Calculated properties

Task: estimate the r2SCAN+DMFT at 600 K with J = 0.72 eV and a fixed double counting, paramagnetic, with an assumed rate for phonons result for D019 Fe3Sn (space group P63/mmc) (j: 0.72, double counting: fixed, bands: r2scan, kelvin: 600).
Answer: paramagnetic-state electrical resistivity at 600 K from dynamical mean-field theory 119 μΩ cm